DFT results

Mg3SnO in Pm-3m; r2SCAN+rVV10; E_f: -1.17 eV/atom